Al₂SSe₂ (P3m1), pressure: 3 GPa by vdW-DF-cx → volume 19.7 Å³ per atom
MgGaCH (P4/mmm) by rSCAN (remark: doubtful: it includes the strain energy of another functional's geometry) → formation energy 0.37 eV per atom
L10 PdFe by EAM (force field) → bulk modulus 175 GPa
Ge₃Sn (C2/m) by GGA-PBEsol → density of states within about 0.2 eV of the Fermi level 0.099 states/eV per atom
MoSTe, sheet by rSCAN (remark: doubtful) → ionization energy 5.67 eV
Co₃GeSi₂ (Cmmm), biaxially strained by -2% in the (010) plane by GGA-PBEsol → density of states within about 0.2 eV of the Fermi level 0.814 states/eV per atom, spin polarisation near the Fermi level -27.36 %, largest spin moment on one atom 0.360 μB, mean in-plane stress, positive in tension -4.677 GPa
IrPtO₄ (P3̄m1), biaxially strained by +0.8% in the (0001) plane by GGA-PBEsol → computed band gap 0.00 eV
LaZn (Pm3̄m) by GGA-PBEsol → density of states within about 0.2 eV of the Fermi level 1.006 states/eV per atom, mean Fermi velocity 4.287 10⁵ m/s